formula & space group & case & functional & remark & result \\
\hline
monoclinic SrMgO$_4$ & C2 & - & r2SCAN & - & lowest q = 0 optical phonon frequency ν$_{opt}$ (minus sign if imaginary) 150.1 1/cm; directionally averaged lattice thermal conductivity κ$_L$ at room temperature 3.991 W/(m·K); average κ$_L$ at room temperature (isotopically pure) 4.000 W/(m·K) \\
VCoSi & F-43m & - & EV93 & doubtful & mean electronic dielectric constant ε$_∞$ 27.01; zero-frequency electronic refractive index (directional average) 5.197 \\
trigonal Cu$_2$Al$_3$ & P-3m1 & ε_[11-20] = +1%, uniaxial & HSE06 & - & mean atomic volume 14.9 Å3/atom \\
tetragonal CsMgTlF$_4$ & I4mm & - & PBEsol & - & compression modulus 34 GPa \\
tetragonal V$_2$AgPd$_5$ & I4/mmm & constrained to the V$_2$NiPd$_5$ lattice & SevenNet-l3i5 (machine-learned potential) & without LO-TO splitting & highest-frequency Γ mode without LO–TO splitting 268 1/cm \\
orthorhombic In$_2$GaP$_3$ & Cmc2$_1$ & - & LDA & doubtful: it includes the strain energy of another functional's geometry & E$_{form}$ -0.26 eV/atom \\
orthorhombic ordered Ba$_{0.5}$Sr$_{0.5}$O & Pmma & - & DD-PBE0 & - & calculated E$_{gap}$ 4.41 eV \\
rhombohedral SbLaO$_3$ & R3m & - & PBEsol & - & aggregate shear-wave velocity V$_S$ 1.675 km/s; Θ$_D$ (elastic) 205.7 K \\
orthorhombic BaSrH$_2$N$_2$ & Amm2 & - & r2SCAN & - & static relative permittivity 17.0 \\
tetragonal SrLu$_2$S$_2$H$_4$ & I4/mmm & uniaxially strained by +1% along [100], zero transverse strain & AM05 & - & energy relative to the unstrained structure 0.712 meV per atom; uniaxial stress σ (positive in tension) 1.586 GPa \\
Ba2Mn4PbGe3 & Amm2 & - & SOGGA & - & mean atomic volume 20.8 Å3/atom \\
rhombohedral ordered Mg$_{0.8}$Zn$_{0.2}$Te & R3m & - & SevenNet-l3i5 (machine-learned potential) & - & lowest q = 0 optical phonon frequency ν$_{opt}$ (minus sign if imaginary) 24.95 1/cm \\
rhombohedral RuAg$_4$ & R-3m & - & rMS-RPBEl & - & density of states within about 0.2 eV of the Fermi energy 0.560 states/eV per atom; electron spin polarization in an energy window around E$_F$ -21.09 %; largest single-site spin moment (m$_{max}$) 1.166 μ_B \\
Ca3ZnO4 & Cmmm & - & AM05 & - & electron effective mass m* 0.34 m_e \\
rhombohedral BaSr$_2$I$_6$ & R-3m & - & r2SCAN+rVV10 & - & calculated E$_{gap}$ 3.78 eV \\
tetragonal Ti$_3$RePt$_2$ & P4/mmm & - & PBEsol+SOC & - & density of states within about 0.2 eV of the Fermi energy 0.965 states/eV per atom \\
monoclinic Rb$_2$Na$_4$Ag$_2$SO$_3$ & Pm & - & LDA & - & orientationally averaged effective hole mass (harmonic average) 1.688 m_e \\
monoclinic Eu$_4$O$_4$SeS & C2/m & - & SevenNet-l3i5 (machine-learned potential) & - & Voigt–Reuss–Hill shear modulus 34.84 GPa; VRH-averaged elastic modulus E 89.58 GPa; highest Γ-point phonon frequency of the simulation cell 422.9 1/cm; enthalpy of mixing ΔH$_{mix}$ from the P-3m1 end members Eu$_2$O$_2$S and Eu$_2$O$_2$Se 6.281 meV per atom; ν$_H$ 0.285; speed of sound (longitudinal, polycrystalline) 4.095 km/s \\
monoclinic Cd$_3$HgSe$_2$STe & Cm & - & r2SCAN & - & lowest q = 0 optical phonon frequency ν$_{opt}$ (minus sign if imaginary) 18.91 1/cm \\
Ba2ZnIn3 & Cm & - & PET-MAD-S 1.6 (machine-learned potential) & - & E$_{form}$ -0.57 eV/atom \\
tetragonal Mg$_5$CdIr$_4$Ag$_2$ & I4/mmm & - & LDA & doubtful: it includes the strain energy of another functional's geometry & enthalpy of mixing ΔH$_{mix}$ from the P4/mmm end members Mg$_3$Ir$_2$Ag and Cd$_3$Ir$_2$Ag 12.82 meV per atom \\
orthorhombic ordered MoSn$_{1.5}$Ge$_{0.5}$ & Fmm2 & - & rSCAN & doubtful: it includes the strain energy of another functional's geometry & E$_{form}$ 0.08 eV/atom \\
CaZn3Al & I4mm & - & r2SCAN & - & theoretical density 4.583 g/cm³; mean nearest-neighbour (NN) spacing 2.660 angstrom; unit cell dimension a 4.257 angstrom; c-axis lattice parameter 10.52 angstrom; ⟨d$_{NN}$⟩ (Ca site, 16-fold coordination) 3.322 angstrom \\
tetragonal RhCoPd$_2$As$_2$ & P-4m2 & - & r2SCAN+rVV10 & - & calculated E$_{gap}$ 0.00 eV \\